| Crystal | Symmetry | Method | Remark | Energy relative to the P4/nmm structure [meV/atom] |
|---|---|---|---|---|
| TiVGe | P6̄2m, #189 | hybrid DFT (HSE06) | doubtful: it includes the strain energy of another functional's geometry | 4.88 |
| TiAg2 | P6/mmm | hybrid DFT (HSE06) | doubtful: it includes the strain energy of another functional's geometry | 191.9 |